DFT results

Calculations on diamond(100)-(2×1), with one H on each dimer atom, after replacing 4.0 H per nm² by F (simulation cell with a 1.01 nm² cross-section parallel to the surface) with HSE06//r²SCAN+rVV10 (remark: r2SCAN+rVV10 missed its lab check on level shifts) yield a vacuum-level shift ΔE_vac from the unmodified surface, with the slab-interior potential as reference of 1.28 eV.
Calculations on the band of the Ga-O stretch of O bonded to Ga and Si (mixed with the symmetric Si-C stretch of CH3 bonded to Si; Si-O stretch of O bonded to Ga and Si; one mode per cell) at the reacting site before the step O-H* + O-SiMe2(NMe2)* → (O)2SiMe2* + HNMe2 (earlier: SiMe2(NMe2)2 binds at O-H and loses NMe2 as HNMe2) on a-InGaZnO4 with 6.9 surface OH sites per nm² (cell covering 1.2 square nanometres) with rev-vdW-DF2 (remark: not checked against measurements; one small patch, and a learned potential made the glass) yield a surface-normal component of the infrared intensity per cell of 0.9 km/mol.
Calculations on one impact of a neutral 25 eV Ar atom on mixed H/F-terminated Si(100)-(2×1) made by exchanging 3.4 H per nm² for F on dimers fully capped with one H per dimer atom (perpendicular incidence, path 1.44 Å from F lying 1.5 Å above the top and 1.75 Å from Si lying at the top itself, slab temperature 0 K) with r²SCAN molecular dynamics (remark: one trajectory, not a mean) yield a final kinetic energy of the remaining atoms after 339 fs of 6.48 eV, a final potential energy gain after 339 fs of 8.80 eV and an energy extracted by the damping forces emulating the rest of the solid over the whole 339 fs run of 5.35 eV.
With LAK on r²SCAN geometries, we obtain for an O atom (bonded to 2 In and 2 Zn at 2.01 to 2.21 Å) in amorphous ternary oxide containing indium and zinc in a mole ratio of 1 to 3 (defect-free quenched configuration #5) (remark: such values missed their lab check; a learned potential made the glass) a ¹⁷O NMR quadrupolar coupling parameter C_Q of 1.66 MHz.
Calculations on the RuCl(CO)3–Cl bond-breaking step RuCl2(CO)3* → RuCl(CO)3* + Cl* on Al-terminated RuAl(100) with 5.6 CH3 nm⁻² preadsorbed (1.07 nm² of surface per periodic cell) with harmonic transition-state theory on r²SCAN+rVV10//rev-vdW-DF2 (remark: the same calculation in rev-vdW-DF2 missed its lab check on clean surfaces' barriers; the layer rearranges into a higher form than its reference, and a lower one may exist; may be too fast, as any rise to the separated fragments isn't counted) yield a log10 of the forward rate constant in s⁻¹ at 200 °C of 6.3, a log10 of the forward rate constant in s⁻¹ at 300 °C of 7.4 and a log10 of the forward rate constant in s⁻¹ at 400 °C of 8.1.
With rev-vdW-DF2, we obtain for CH3CH2OH on EtCp-precovered Mo(110) (2.3 EtCp/nm²) (1.75 nm² of surface per periodic cell) (remark: this method missed its lab check on clean surfaces; the clean surface's cell may differ in width; it binds differently on the clean surface) an adsorption energy penalty vs. the clean surface (positive = weaker binding) of 0.45 eV.
With r2SCAN, we obtain for near-interface N_O in an a-Al2O3/a-InGaZn4O7 stack (site in the amorphous InGaZn4O7 film, 6.4 Å off interface 1, bonds to 1 gallium, 1 indium and 2 zinc) (remark: one site in one model; the glass itself may hold the carrier; a nearby site is lower; a lower state of another sort isn't counted; includes a wider rearrangement of the stack; not converged with the cell's size; the same calculation in HSE06 missed its lab check) a defect level (+5/+2) above EV of a-InGaZn4O7 of 0.32 eV.
Calculations on an O atom (of a hydroxyl; neighbours Ga at 2.03 Å (which has 5 O), Zn at 2.04 Å (4 O), In at 2.16 Å (6 O); H at 0.994 Å; 0.99 Å from the defect) at interstitial H (charge +1; as a hydroxyl; nearest metals Zn at 2.4 Å, Ga at 2.5 Å, In at 2.7 Å, Zn at 2.8 Å and Zn at 2.9 Å) in amorphous oxide with a metal composition of In:Ga:Zn = 1:2:1 (1 eV line broadening, absolute energy scale set by the measured peak of ZnO) with r²SCAN with a full core hole (remark: such values missed their lab check; a learned potential made the glass) yield an O K-edge XANES onset energy at σ = 0.25 Mb of 534.19 eV, an intensity-weighted mean energy of the O K-edge absorption (528–548 eV) of 539.73 eV, an O K-edge NEXAFS peak position (1st of 3) of 536.8 eV, an O K-edge XAS peak position (peak 2 of 3) of 538.5 eV and an O K-edge XANES peak position (peak 3 of 3) of 540.8 eV.
With optB88-vdW on rev-vdW-DF2 geometries, we obtain for an ordered monolayer of the thiol C11H22S (R-SH → RS* + H*, R = undec-10-enyl, H* on a surface anion) on clean GaN(10-10) surface (molecules packed at 4.06 per nm², 2 to a cell) (remark: this kind of calculation missed its lab check; such changes were mostly too negative) a ΔWF upon coating (vacuum-level offset, band bending not included) of -0.63 eV.
Calculations on a silicon monovacancy near the interface of Al2O3 with the (001) face of silicon (3.0 Å into the Si from interface 2, the lower (001) face of Si against Al2O3, at a site bonded to 4 Si, Fermi level at the VBM of Si, against Si) with HISS (remark: one site in one model; not converged with the cell's size; not checked against measurements) yield an E_f (q = -3) of 8.43 eV.
With LDA on r²SCAN+rVV10 geometries, we obtain for a free-standing (101) film of 6 cation layers cut from tetragonal (P42/nmc) ZrO2 (indexed on a 3.6 × 3.6 × 5.2 Å cell, 1×2 cell, bare, doped with 1 Si for Zr per 91 Å² cell, dopants in the outermost cation layer) (remark: the same calculation in r2SCAN+rVV10 missed its lab check) a ΔE_seg of Si from the film centre (favourable if < 0) of -0.104 eV per Si.
Calculations on HCl* → Cl* + H* on Si-terminated Mo3Si(110) with 11.8 O/nm² precoverage (1.35 nm² of surface per periodic cell) with rev-vdW-DF2 (remark: this method missed its lab check on clean surfaces' barriers; the layer has a lower arrangement that the search missed; the surface itself rearranges) yield a transition-state energy relative to the gas-phase reactant of 0.37 eV.
With harmonic transition-state theory on RPBE//rev-vdW-DF2, we obtain for the reaction Si3H8* → SiH3SiH2SiH2* + H* on Si-terminated CoSi2(111) precovered with 2.7 Me-amd per nm² (1.49 nm² cell, Me-amd: N,N'-dimethylacetamidinate) (remark: the layer has a lower arrangement that the search missed; the reactant is unbound in this method, so this means little) a log10 of the forward rate constant in s⁻¹ at 200 °C of -5.4, a log10 of the forward rate constant in s⁻¹ at 300 °C of -2.5 and a log10 of the forward rate constant in s⁻¹ at 400 °C of -0.4.
With r2SCAN, we obtain for the Cu-O pair (Cu on Ru's site and interstitial O) in Ru [P63/mmc] (96-site supercell, 1.80 Å apart, sharing no host neighbours, O beside 3 Ru) (remark: not checked against measurements; the interaction reaches far, so further shells and periodic images may matter) a binding energy (positive for attraction) of 0.525 eV.
Calculations on an O atom (bonded to 1 In, 1 Ga and 1 Zn; 3.33 Å from the defect) at an O vacancy holding one H (charge +1; as H on metal; the missing O was bonded to 2 In and 2 Zn; nearest metals Zn at 2.0 Å, In at 2.1 Å, In at 2.4 Å, Zn at 2.5 Å and Zn at 3.5 Å) in amorphous oxide with a metal composition of In:Ga:Zn = 2:1:3 with r2SCAN (remark: such values missed their lab check; a learned potential made the glass) yield a ¹⁷O NMR quadrupolar coupling parameter C_Q of 3.11 MHz and a quadrupolar asymmetry of 0.49.
Calculations on the reconstructed C54 TiSi2(001) slab with 3.8 N per nm² adsorbed (simulation cell with a 1.57 nm² cross-section parallel to the surface) with r²SCAN+rVV10 (remark: a rebuilt layer, which a real surface needn't reach) yield a mean net atomic charge (Bader) before modification, surface Si that gains 1 added N neighbors of -0.59 e, a mean atoms-in-molecules (AIM) Bader charge after the modification for surface Si having 1 added N in its coordination shell of 0.55 e, a mean length of the intact back bonds to Si, Ti before the modification (surface Si bonded to 1 N of the added atoms) of 2.572 Å and a mean length of the intact back bonds to Si, Ti after the modification (surface Si bonded to 1 N of the added atoms) of 2.595 Å.
Calculations on a Ga atom (bonded to 3 O and 1 H; to 4 O without the defect; 1.71 Å from the defect) at an O vacancy holding two H (charge +2; as one H on metal and a hydroxyl; the missing O was bonded to 2 Ga and 1 Zn; nearest metals Ga at 1.7 Å, Ga at 1.9 Å, Zn at 2.3 Å, Zn at 2.7 Å and Ga at 3.4 Å) in amorphous Ga-Zn oxide (Ga:Zn = 1:1) with r2SCAN (remark: such values missed their lab check; a learned potential made the glass) yield a ⁷¹Ga NMR quadrupolar coupling parameter C_Q of 32.5 MHz and a quadrupolar asymmetry of 0.66.
With r²SCAN+rVV10, we obtain for a vacancy of In beside an adatom of H in free-standing monolayer InSe (remark: one charge is never the lowest in HSE06 (negative U); a lower state was found; such values missed their lab check) a (+2/+1) defect level above the top of the valence band of -0.07 eV, a (+2/+1) defect level below the bottom of the conduction band of 2.14 eV and a vacuum-aligned ε(+2/+1) of -6.33 eV.
Calculations on the band of the O-H stretch of OH bonded to Si (one mode per cell) at the reacting site before the step O-SiMe3* + Al2Me6 → O-Al2Me5* + SiMe4 (earlier: SiMe3(NMe2) binds at O-H and loses NMe2 as HNMe2) on α-cristobalite SiO2(101) with 4.9 single silanols per nm² (1.6 nm² cell) with r²SCAN+rVV10 (remark: such values missed their lab check in r2SCAN+rVV10) yield a harmonic vibrational wavenumber ν̃ of 3782 cm-1, an anharmonic vibrational frequency in the Morse approximation of 3592 cm-1 and a harmonic wavenumber with deuterium substituted for hydrogen of 2754 cm-1.
With PBEsol on HSE06 geometries, we obtain for magnesium substituting for silicon adjacent to hafnium substituting for silicon in β-silicon nitride [P6_3/m, No. 176] (charge -1, spin 1/2, about Cs symmetry, nucleus: Si with 4 N at 1.73 to 1.75 Å, 3.23 Å from the atom with the most spin, mean of 2 alike) (remark: the isotropic part lacks core polarization) an A_iso(²⁹Si) of 3.62 MHz and a ²⁹Si anisotropic hyperfine parameter b (with A∥ = a + 2b) of -0.44 MHz.
With r2SCAN, we obtain for V2AlC [P63/mmc] (MAX-phase structure, in shear on (0001) along [2-1-10], other stresses relaxed) a ΔV/V0 at shear strain γ = 15.8% of 2.0 % and a ΔV/V0 at shear strain γ = 17.5% of 2.5 %.
Calculations on the reaction Te-O + NH3 → Te-NH2 + H-O of one molecule with one Te-O bond in TeO2 in non-crystalline form (attack on the Te of an TeO4 unit at one 1.95 Å bond chosen for a low saddle point, leaving O shared by 2 Te with a bridging angle of 134°) with r²SCAN+rVV10 (remark: this method missed its lab check on reaction energies; a learned potential made the glass; other bonds change too) yield a ΔEr with respect to the isolated gas molecule and the empty glass host (exothermic if < 0) of 0.12 eV.
With r²SCAN+rVV10 on rescaled rev-vdW-DF2 geometries, we obtain for silver replacing one tantalum atom 0.6 Å below the nitrogen-terminated (10-11) face of ε-phase TaN (off-site relaxation of Ag) (remark: the same calculation in rev-vdW-DF2 missed its lab check on pure metals; metastable, as the impurity lies lower away from the site) a substitution energy E_sub (Ag on the Ta site, elemental solid reference states) of 2.41 eV.
Calculations on a Hf atom (bonded to 4 F, and to 2 N of the surface) of intact adsorbed HfF4 on amorphous Si2N2O terminated with 1.7 NH2, 3.4 OH and 3.4 NH per nm² (coverage = 0.85/nm2) with r²SCAN on r²SCAN+rVV10 geometries (remark: one small patch, and a learned potential made the glass; the surface is metastable, as it has a lower form) yield a Bader charge on Hf in the ground state of 2.72 e, a QTAIM charge of Hf in the presence of the core hole, including the hole's charge of 2.95 e and an extra electrons in the adsorbate's Bader volumes with the core hole relative to the ground state (overestimate of charge transfer) of 0.24.
With rev-vdW-DF2, we obtain for manganese cluster (n = 2) on a monolayer WS2 support (best structure from the search, no reaction with the substrate) (remark: the same calculation in r2SCAN+rVV10 missed its lab check; rests on an intact structure that is metastable against reacting with the surface; its magnetic state differs between methods) an Eb/n relative to isolated adatoms (positive = attractive) of 0.33 eV and a binding energy of one atom to the rest of the adsorbed cluster, relative to an isolated adatom (positive if bound) of 0.66 eV.
With DD-PBE0 on HSE06 geometries, we obtain for iridium substituting for titanium in rutile (titania) (0 charge state, S = 1/2, approximate C2h symmetry) a net spin magnetization summed over all Ir sites of 0.62 electrons, a net spin magnetization summed over all O sites of 0.37 electrons and a net spin magnetization summed over all Ti sites of 0.01 electrons.
Calculations on vacancy-mediated iron diffusion in AlTa2C [P6_3/mmc, No. 194] (substitutional on the Al site, paired with V_Al) with RPBE on r²SCAN geometries (remark: the same calculation in r2SCAN missed its lab check; diffusion in real samples may be far faster) yield an activation energy of diffusion with equilibrium vacancies, referenced to bulk Al of 3.60 eV.
Calculations on Cl diffusion along the Rh(111)/Ti-terminated TiN(111) coincidence interface (16:13 lattice match, 13.9° rotation, strains of -0.4% and -0.4% in TiN) with r2SCAN (remark: this method missed its lab check; an idealized interface) yield an Arrhenius activation energy for diffusion along [-101], including any point-defect formation term of 2.87 eV, an Arrhenius activation energy for diffusion along [1-21], including any point-defect formation term of 2.87 eV, a minimum activation energy over directions, referenced to bulk diffusion of 0.14 eV and a ΔQ + E_seg for the direction of lowest activation energy, with ΔQ = Qgb − Q_bulk of -0.84 eV.
With HSE06, we obtain for molybdenum substituting for silicon in zinc blende silicon carbide (M_tot = 0 μ_B at q = +2, M_tot = 1 μ_B at q = +1) (remark: from an extrapolated curve; such barriers missed their lab check, and real ones can be far lower) an electron capture barrier Eb (classical, CCD, initial charge state q = +2) of 1.24 eV.
Calculations on a C atom (in C9H17N2O3Zr; bonded to 3 H and N; one of 3 alike) of the adsorbed product of the step O-Zr(C5H5)(NMe2)2* + O3 → O-Zr(C5H5)(NMe2)(NMeCH2-OOOH)* (earlier: ZrCp(NMe2)3 binds at O-H and loses NMe2 as HNMe2) on monoclinic ZrO2(-111) hydroxylated to 4.5 bridged OH groups/nm² (coverage = 0.75/nm2) with r²SCAN on r²SCAN+rVV10 geometries (remark: the product may have lower forms) yield a Bader charge on C in the ground state of 0.31 e, a QTAIM charge of C in the presence of the core hole, including the hole's charge of -0.77 e, an extra electrons in the adsorbate's Bader volumes with the core hole relative to the ground state (overestimate of charge transfer) of 0.17 and a range (max − min) of C 1s shifts over like atoms in the initial-state approximation of 0.41 eV.
With ωB97X-D3(BJ), we obtain for gaseous Sn(OH)Cl a μ of 1.85 D.
With r²SCAN + T-matrix and Boltzmann transport, we obtain for nitrogen substituting for oxygen in monoclinic hafnium dioxide (threefold O site, charge +4, 1 unpaired electron, N relaxed off the site, like an interstitial beside a vacancy, no free-carrier scattering, 1e20 defects/cm³, axes a < b < c) (remark: this method missed its lab check on dopants that give free carriers; the defect's scattering is probably a little low; leaves out scattering by the defect's spin or reorientation; the host's anharmonic force constants fit less well than usual) a lattice thermal conductivity along the a axis at 300 K of 9.67 W/(m·K), a b-axis lattice thermal conductivity κ_lat at 300 K of 10.5 W/(m·K) and a lattice thermal conductivity perpendicular to the ab plane at 300 K of 8.45 W/(m·K).